First-principles data

| Compound | System | Method | Remark | Relative potential energy (reference: substrate at rest, projectile far from the surface) [eV] |
|---|---|---|---|---|
| chlorinated monoclinic-phase HfO2(-111), 2.3 nm⁻² terminal Cl plus 6.9 nm⁻² bridging Cl | one impact of a neutral 50 eV Ar atom, normal incidence aimed 0.48 Å from Cl and 1.72 Å from Hf, these being 1.1 Å above and 0.6 Å below the top respectively, slab at 0 K, at F_max on the projectile | PBEsol on r2SCAN geometries | not checked against measurements; one trajectory, not a mean | 20.98 |
| Si(100)-(2×1) with F-saturated dimers (1 F on each dimer Si) | one impact of a neutral 25 eV H atom, vertical incidence, aimed 0.1 Å from the highest Si, line passing 0.59 Å from an F at z = +1.5 Å and 0.10 Å from an Si at z = 0 (z up from the top), slab 0 K, at the projectile's peak force | r2SCAN+rVV10 on r2SCAN geometries | not checked against measurements; the pseudopotentials make the closest collision's repulsion too low; one trajectory, not a mean | 18.74 |
| self-supported h-BN sheet one atomic layer thick | one impact of a neutral 25 eV Xe atom, incident along the normal, aimed at a point 0.1 Å from the highest B atom, on a line that passes 0.10 Å from B at the top and 1.38 Å from N at the top, slab at 0 K, at the moment of the greatest force on the projectile | PBEsol on r2SCAN geometries | not checked against measurements; one trajectory, not a mean | 7.63 |
| SiO2 (amorphous, 1.4 free OH/nm²) | one impact of a neutral 5 eV O atom, perpendicular impact, aimed 0.34 Å laterally from an O atom 0.6 Å beneath the top and 1.46 Å from a Si atom 1.2 Å beneath the top, 0 K slab, at the instant of greatest force on the projectile | RPBE on r2SCAN geometries | not checked against measurements; one trajectory, not a mean; a learned potential made the glass | 2.01 |
| reconstructed amorphous Al2O3 with F | one impact of a neutral 50 eV Ar atom, perpendicular impact, aimed 0.41 Å laterally from an Al atom 1.6 Å beneath the top and 1.94 Å from an O atom 0.8 Å beneath the top, 0 K slab, at the instant of greatest force on the projectile | PBEsol on r2SCAN geometries | not checked against measurements; one trajectory, not a mean; a learned potential made the glass | 24.58 |
| Ge(100)-(2×1) with Cl-saturated dimers (1 Cl on each dimer Ge) | one impact of a neutral 25 eV Ar atom, vertical incidence, aimed 0.1 Å from the highest Ge, line passing 0.70 Å from an Cl at z = +2.0 Å and 0.10 Å from an Ge at z = 0 (z up from the top), slab 0 K, at the projectile's peak force | RPBE on r2SCAN geometries | not checked against measurements; one trajectory, not a mean | 11.74 |
| initially bare TiN(100), after adding 8.4 Cl per nm² | one impact of a neutral 25 eV Ar atom, normal incidence (polar angle 0°), impact parameter 0.1 Å to the highest atom (Cl), 0.10 Å to Cl 2.2 Å above the top and 0.10 Å to Ti at the top, slab temperature 0 K, at the force maximum on the projectile | r²SCAN | not checked against measurements; one trajectory, not a mean | 13.63 |
| bare (100) face of W | one impact of a neutral 25 eV He atom, θ = 0°, trajectory passing 1.86 Å from one outermost W and 1.91 Å from a second outermost W, substrate at 0 K, snapshot at the projectile's peak force | r2SCAN+rVV10 on r2SCAN geometries | not checked against measurements; one trajectory, not a mean | 22.28 |
| Mo(110), with half a layer of O in threefold hollows (2×1) | one impact of a neutral 25 eV Ar atom, incident along the normal, on a line that passes 0.97 Å from Mo 0.1 Å below the top and 1.70 Å from Mo at the top, slab at 0 K, at the moment of the greatest force on the projectile | RPBE on r2SCAN geometries | not checked against measurements; one trajectory, not a mean | 15.79 |
| Si0.5Ge0.5(100)-(2×1), with one Cl on each dimer atom | one impact of a neutral 15 eV Ar atom, incident along the normal, aimed at a point 0.1 Å from the highest atom, which is Cl, on a line that passes 0.10 Å from Cl 2.0 Å above the top and 0.75 Å from Ge at the top, slab at 0 K, at the moment of the greatest force on the projectile | RPBE on r2SCAN geometries | not checked against measurements; one trajectory, not a mean | 8.63 |